DFT results

At the vdW-DF3-opt1 level, Zr2Mo2C3 (space group No. 160) (remark: doubtful: it includes the strain energy of another functional's geometry) shows a formation energy from the elements of -0.4 eV per atom.
At the PBEsol level, Al6As5Se (space group C2/m) shows a density of electronic states g(E) within roughly 0.4 eV on either side of the Fermi level of 0.286 states/eV per atom.
At the r2SCAN level, the AgF3(100) surface (space group No. 62) (8.6 Å film) shows a density of electronic states g(E) within roughly 0.2 eV on either side of the Fermi level of 0.283 states/eV per atom.
At the MVS level, O substituting for N (6-fold site) in Mg3MnN3 (space group Cmcm) (1 in 12) (remark: doubtful: the moment doesn't fit the electron count, so bands are partly filled on this k-mesh) shows a total magnetization of the cell of 1.5 Bohr magnetons and a maximum spin magnetic moment on a single atom of 3.335 Bohr magnetons.
At the r2SCAN level, the v_{Ni}[0] defect in SrNi2Si (space group No. 59) (32-atom cell) shows a density of electronic states g(E) within roughly 0.4 eV on either side of the Fermi level of 0.460 states/eV per atom.
At the v2-sregTM level, PrMo2Si2C (space group No. 123) shows a density of electronic states g(E) within roughly 0.4 eV on either side of the Fermi level of 0.520 states/eV per atom.
According to revTPSS, MoIr3 (space group No. 194) has a calculated VBM–CBM gap of 0.0 eV.
At the rVV10 level, a neutral Ga vacancy (site 4 of 4) in InGa2AlSe4 (space group P3m1) (48-atom cell) shows a calculated largest eigenvalue gap in the neighborhood of the Fermi level of 0.408 eV and a calculated energy gap between occupied and unoccupied states of 0.000 eV.
According to PET-MAD-S 1.6 (machine-learned potential), the As_{Ge} defect (site 3 of 5) in SnGe5Si8 (space group No. 44) (1 in 10) has a substitutional energy of 0.4 eV.
According to r2SCAN, Zr3TiV6Ir2 (space group No. 160) has an average volume per atom of 16 Å³/atom.
At the PET-MAD-S 1.6 (machine-learned potential) level, the CdSn4Se5(110) surface (space group No. 87) (13.2 Å film) shows a specific surface energy of 0.2 J m⁻².
At the r2SCAN level, Hf substituting for Nb in NbMo (space group Pm-3m) (25% Hf) shows a density of electronic states g(E) within roughly 0.4 eV on either side of the Fermi level of 0.963 states/eV per atom.
At the r2SCAN level, CuAlTeS (space group P-4) shows a crystallographic density Dx of 4.596 g/cm^3, an average nearest-neighbor distance ⟨dNN⟩ of 2.406 Å, a unit-cell edge length a of 5.703 Å, a unit cell dimension c of 11.12 Å and an average distance d_avg from Te to the 4 nearest atoms of 2.575 Å.
According to r²SCAN+rVV10, the Sc2RhZn(110) surface (space group No. 225) (11.5 Å film) has a specific surface energy of 1.6 J m⁻².
At the rVV10 level, SnPt3S4Se4 (space group No. 8) shows a unit-cell edge length a of 12.21 Å, a b-axis length of 3.750 Å and a unit cell dimension c of 12.87 Å.
According to HISS, the YSc4AlN6(100) surface (space group No. 12) (4.7 Å film) (remark: doubtful: the cell's symmetry or starting geometry may have kept it from a lower structure) has a calculated minimum direct band gap of 0.277 eV.